## C-doped TiGe₂(010)/Ge(001) interface (C on Ge site), at a coverage of 1.24 × 10¹⁴ atoms cm⁻²
DFT-HSE06 results
remark: another sort of site lies lower; an idealized interface; the same calculation in r2SCAN failed its lab check
dopant-induced shift of the electron Schottky barrier: -0.06 eV

## cubic zinc telluride (110)/rhombohedral zinc metatitanate (101̄4) heterojunction
r²SCAN+rVV10 with HSE06 band edges results
valence band step from the substrate to the film: 2.96 eV
conduction band step from the substrate to the film: 0.23 eV